Simulation summary

rev-vdW-DF2 gives the band of the O-H stretch of hydrogen-bonded OH bonded to Si (one mode per cell) at the reacting site before the step O-HfCl3* + iPrOH → O-HfCl2(OiPr)* + HCl (earlier: HfCl4 binds at O-H and loses Cl as HCl) on alpha-cristobalite SiO2 (101) surface carrying 4.9 × 10¹⁴ single silanols/cm² (lateral cell size 1.6 nm²) an average length of the bonds undergoing the stretching vibration of 0.981 Å.